Calculated properties

[rev-vdW-DF2 with HSE06 band edges] Ge4SeS3 (P-1, triclinic), C at the Se position, ordered compound, μ_i set to the pure elements (remark: not checked against measurements): defect formation energy E^f for a mid-gap Fermi level = 3.17 eV, lowest-formation-energy charge state at midgap = -2 e
[rev-vdW-DF2 with HSE06 band edges] Ga3AlP4 (P-43m), As on P's site, an ordered alloy, with the pure elements as reservoirs (remark: not checked against measurements): defect formation energy E^f for a mid-gap Fermi level = 0.26 eV, lowest-formation-energy charge state at midgap = 0.00 e
[DFT-HSE06] monoclinic ZrO2, Sr at the Zr position, total spin moment of 2 μB in the +2 charge state and 1 μB in the +1 charge state, with a metastable structure in the +1 charge state (remark: the same atoms are lower as another defect): configuration coordinate displacement ΔQ for the +2/+1 transition = 2.66 amu^½ Å, largest atomic displacement between the +2 and +1 charge states = 0.21 Å
[r2SCAN on HSE06 geometries] alpha-Ge, N-vacancy complex, at the measured lattice, charge 0, spin 1/2, about Cs symmetry, nucleus: Ge with 3 Ge at 2.47 to 2.55 Å, 3.53 Å from the atom with the most spin, mean of 2 alike (remark: probably depends on the cell's size; sensitive to the k-mesh; the isotropic part lacks core polarization): a_iso(⁷³Ge) = -33.3 MHz, anisotropic ⁷³Ge hyperfine coupling constant b (A∥ = a + 2b) = -1.69 MHz
[rev-vdW-DF2] α-cristobalite SiO2(101) with 4.9 single silanols per nm², band of the O-H stretch of hydrogen-bonded OH bonded to Si (mixed with the O-H stretch of hydrogen-bonded OH bonded to Ge; the lower in wavenumber of 2 such; one mode per cell) at the reacting site before the step Ge-O-H* + Hf(NMe2)4 → Ge-O-Hf(NMe2)3* + HNMe2 (earlier: GeCl4 binds at O-H and loses Cl as HCl, then H2O replaces the grafted group's Cl with OH, releasing HCl (three times)), 1.6 nm² cell (remark: such values missed their lab check in r2SCAN+rVV10): wave number (harmonic) = 3295 1/cm
[DFT-HSE06] zircon-type ZrSiO4, oxygen divacancy, charge -1, spin 1/2, about C2 symmetry, nucleus: O with 1 Si at 1.61 Å and 2 Zr at 2.21 to 2.24 Å, 2.24 Å from the atom with the most spin, mean of 2 alike (remark: this charge is never the stable one): smallest-magnitude principal value of the ¹⁷O hyperfine tensor = 0.33 MHz, ¹⁷O principal hyperfine coupling constant (middle by magnitude) = 5.45 MHz, principal component of A(¹⁷O) with the largest absolute value = 5.79 MHz, core spin-polarisation contribution to A_iso(¹⁷O) = 0.73 MHz
[ωB97X-D3(BJ)] addition reaction RuO4 + H2S → RuO3(OH)(SH) in the gas phase (remark: a species has a lower, rearranged form; a ground state's spin is unsure): separation in the product of the hydrogen and sulfur atoms whose bond was cleaved = 2.64 Å, residual H···S Mayer bond order in the product after cleavage of that bond = 0.00, new Ru–S bond length in the product = 2.28 Å, Mayer bond order of the new Ru-S bond in the product = 1.08, new H–O bond length in the product = 0.97 Å, Mayer bond order of the new H-O bond in the product = 0.95
[rev-vdW-DF2] reaction Ni(dmap)2* → Ni(CH3N(CH3)CH2C(CH3)O)(dmap)* + H* on Al/Ni-terminated NiAl(110) precovered with 4.9 Al(CH3) per nm², 1.64 nm² cell, dmap: 1-dimethylamino-2-propoxide (remark: the barrier may be too high, as the path starts above the reactants' lowest state): breaking C-H bond distance at the TS = 2.05 Å, ν_imag of the transition state (magnitude, slab frozen) = 129 1/cm, net Bader charge on the adsorbate in the activated complex = 0.24 e, change in forward activation energy on including zero-point energy = -0.20 eV
[a mean-field microkinetic model on optB88-vdW//rev-vdW-DF2 (worse than guessing on published processes)] thermal ALD of CuAl2 on Al-terminated θ-CuAl2(001) from Cu(acac)2, then AlI3, then H2, doses: 10 Pa for 2 s then 100 Pa for 10 s then 100 Pa for 10 s, with 5 s purges, acac: acetylacetonate (remark: this model missed its lab check; the precursor already loosens a ligand as it lands; the model has no sink for the precursor's carbon, so any that stays limits growth; saturation is unsure, as dense layers rebuild the surface; no growth of CuAl2, with solid Al2O3 favoured; that may be false, as this functional puts deposition too far uphill; not yet steady): net areal density of Al atoms added per cycle at 300 °C = -0.056 atoms/nm², net areal density of Cu atoms added per cycle at 300 °C = -0.0079 atoms/nm²
[PBEsol on HSE06 geometries] anatase TiO2 (I41/amd, tetragonal), vanadium at the Ti position, charge 0, spin 1/2, about Cs symmetry, nucleus: Ti with 6 O at 1.90 to 1.99 Å, 3.01 Å from the atom with the most spin, mean of 2 alike (remark: hardly checked against measurements for such a metal): isotropic HFCC of titanium-47 = -3.51 MHz, axial component of the ⁴⁷Ti hyperfine tensor, (A∥ − a_iso)/2 = -0.23 MHz
[PBEsol on r2SCAN geometries] V2N (P-31m, trigonal), Os diffusion via vacancies, on the V sublattice, in a pair with one V vacancy (remark: not checked against measurements; activation energies built on it missed their lab check): in-plane migration barrier, (001) plane = 3.11 eV, E_m (3D), upper bound = 4.19 eV, E_saddle,max (solute hops) − E_min (solute–vacancy pair) = 3.11 eV
[r2SCAN+rVV10] a free-standing (0001) film of 6 cation layers cut from wurtzite (P63mc) ZnO, 2×2 cell, with 1 × (O²⁻ added on the positive face and O²⁻ taken off on the negative face) per 36 Å² cell (remark: not checked against measurements; unsure, as the film's gap is nearly or fully closed in r2SCAN+rVV10; rough): E(triplet) − E(singlet) = 2.0 eV